First-principles data

Task: estimate the r2SCAN+rVV10 result for the reaction O-H* + Ru(tmm)(CO)3 → O-Ru(CO)3(tmm·H)* (Ru(tmm)(CO)3 = tricarbonyl(trimethylenemethane)ruthenium) at a full inhibitor layer of 1,3-diisopropylimidazol-2-ylidene (bound by IiPr + H* → C9H17N2*; 0.7 per nm²) on amorphous SiO2 with 4.1 OH per nm² (1.45 nm² cell) (remark: one patch of a glass that a learned potential made; the slab has a lower form).
Answer: Bader partial charge on the reacting O atom in the transition-state structure -1.47 e, Bader partial charge on the reacting H atom in the transition-state structure 0.60 e, Bader partial charge on the reacting Ru atom in the transition-state structure 0.95 e and Bader partial charge on the reacting C atom in the transition-state structure -0.17 e

Q: What does r2SCAN+rVV10 give for the reaction O-H* + Hf(NMe2)4 → O-Hf(NMe2)3* + HNMe2 (Hf(NMe2)4 = tetrakis(dimethylamido)hafnium) at a full inhibitor layer of 1-octanethiol (bound by OctSH + OH* → C8H17S* + H2O; 4.2 per nm²), less one molecule per cell, on amorphous HfO2 with 6.7×10¹⁴ OH/cm² (1.19 nm² cell) (remark: an unconfirmed saddle; one patch of a glass that a learned potential made)?
A: The Bader partial charge on the reacting O atom in the transition-state structure is -1.24 e, the Bader partial charge on the reacting H atom in the transition-state structure is 0.59 e, the Bader partial charge on the reacting Hf atom in the transition-state structure is 2.41 e and the Bader partial charge on the reacting N atom in the transition-state structure is -1.23 e.